## single Li adatom on free-standing pristine monolayer 1H-MoS2 under 4% biaxial tensile strain
HSE06+rVV10 on r²SCAN+rVV10 geometries results
remark: not checked against measurements; assumes that the spin changes freely
barrier to pass through the sheet from where it lands: 3.07 eV